DFT results

r²SCAN+rVV10 predicts that the (110) surface of Na8Cd [I4/mmm] has an E$_{vac}$ − E$_F$ of 2.79 eV.
DFT-r2SCAN gives the (01$\bar{1}$8) surface of HfZr$_2$Co$_9$ [R$\bar{3}$m] an E$_{vac}$ − E$_F$ of 4.33 eV.
r²SCAN+rVV10 predicts that the (102) surface of MgNiIn$_4$ [I4/mcm] (non-spin-polarized) has an E$_{vac}$ − E$_F$ of 4.13 eV.
DFT-PBEsol gives the (211) surface of Ru$_2$FeSi [Fm$\bar{3}$m] an E$_{vac}$ − E$_F$ of 4.52 eV.
DFT-r2SCAN predicts that the (10-12) surface of Hf5Sn3 [P63/mcm] has an E$_{vac}$ − E$_F$ of 4.13 eV.
r²SCAN+rVV10 gives the (131) surface of Fe$_5$Sn [Cmmm] an E$_{vac}$ − E$_F$ of 4.60 eV.
DFT-r2SCAN gives the (111) surface of CrB-type YSi [Cmcm] an E$_{vac}$ − E$_F$ of 3.61 eV.
DFT-r2SCAN predicts that the (210) surface of Er$_3$AlC [Pm$\bar{3}$m] has an E$_{vac}$ − E$_F$ of 3.08 eV.
DFT-r2SCAN gives the (101) surface of SrPdPb [Pnma] an E$_{vac}$ − E$_F$ of 2.61 eV.
DFT-r2SCAN gives the (021) surface of MgRu$_2$P [Cmcm] an E$_{vac}$ − E$_F$ of 4.61 eV.
DFT-r2SCAN predicts that the (210) surface of MnOs [Pm$\bar{3}$m] has an E$_{vac}$ − E$_F$ of 4.36 eV.
DFT-r2SCAN predicts that the (133) surface of SrNi$_2$P$_4$ [Fddd] (non-spin-polarized) has an E$_{vac}$ − E$_F$ of 3.99 eV.
DFT-r2SCAN gives the (11$\bar{2}$) surface of La$_5$Pt$_2$O$_{12}$ [C2/m] an E$_{vac}$ − E$_F$ of 4.92 eV.
r²SCAN+rVV10 predicts that the (101) surface of EuDyCuS$_3$ [Pnma] has an E$_{vac}$ − E$_F$ of 3.87 eV.
DFT-r2SCAN predicts that the (221) surface of B2 HfCo has an E$_{vac}$ − E$_F$ of 3.55 eV.
DFT-r2SCAN predicts that the (100) surface of Ta$_4$Ru [I4/m] has an E$_{vac}$ − E$_F$ of 3.84 eV.
DFT-r2SCAN predicts that the (10-1) surface of Zr6Co2N [C2/m] has an E$_{vac}$ − E$_F$ of 3.69 eV.
DFT-r2SCAN predicts that the (001) surface of Ti$_3$Zn$_2$Al$_2$ [I4/mmm] has an E$_{vac}$ − E$_F$ of 3.83 eV.
DFT-r2SCAN gives the (310) surface of V$_3$InN [Pm$\bar{3}$m] an E$_{vac}$ − E$_F$ of 3.98 eV.
DFT-r2SCAN predicts that the (11$\bar{1}$) surface of Li$_5$Mg$_2$Ag$_5$ [C2/m] has an E$_{vac}$ − E$_F$ of 3.28 eV.
DFT-PBEsol predicts that the (110) surface of ZrTiC [Imma] has an E$_{vac}$ − E$_F$ of 3.68 eV.
DFT-r2SCAN gives the (211) surface of Zr$_2$MoSi$_2$ [P4/mbm] an E$_{vac}$ − E$_F$ of 4.13 eV.
DFT-r2SCAN predicts that the (100) surface of Ni$_3$Sb [Pmmn] (non-spin-polarized) has an E$_{vac}$ − E$_F$ of 4.72 eV.
r²SCAN+rVV10 gives the (10$\bar{1}$7) surface of Sm$_2$Ga$_2$Te [R$\bar{3}$m] an E$_{vac}$ − E$_F$ of 3.44 eV.